First-principles data

Formula & Case & Functional & Remark & Result \\
\hline
MgZnO$_{2}$ (space group 26, Pmc2₁) with an Nb concentration of 6.6×10²⁰ cm⁻³ on Zn sites (3.12% of them) & non-SOC calculation, ordered alloy host at its undoped r2SCAN lattice constants, periodic neutral impurity array & LAK on r2SCAN geometries & not checked against measurements & rigid-band Fermi level above the CBM of the pristine host at the same electron density 0.740 eV; g(E$_{F}$) of the undoped host in the rigid-band model at equal electron concentration 1.6e+21 per eV per cm³ \\
MgZnO$_{2}$ in space group Pmc2₁ doped to 2.6×10²¹ cm⁻³ with F on the O sublattice (6.25% of sites) & ordered alloy, periodic array of neutral dopants, site beside 2 Mg and 2 Zn, at the undoped r2SCAN lattice, site symmetry m, no spin-orbit coupling & DFT-r2SCAN & not checked against measurements; another form is close in energy, and other methods may prefer it & Fermi energy above the conduction band edge for jellium doping of the pure host to the same electron density 1.576 eV \\